Simulation summary

formula; space group; case; method; result
ordered W0.5Mo0.5SeTe; P3m1; (0001)-plane biaxial strain: -0.5%; PBE+D3(BJ); strain perpendicular to the (0001) plane 0.206 %
HfPtSi; F-43m; +2% [001] uniaxial strain; GW (G0W0@PBE); computed min. direct gap 2.295 eV